GaAlP2 (C2/m), Ge substituting for P (next to 2 Al, 1 Ga and 1 P), 1 in 16; OFR2 (remark: doubtful: it includes the strain energy of another functional's geometry); substitution energy: 1.55 eV
Cu2ZnSiS4 (CZSiS) (Pmn21), point defect Cd_Zn, on 1 of 4 sublattice sites; HSE06 hybrid DFT; substitution energy: 0.39 eV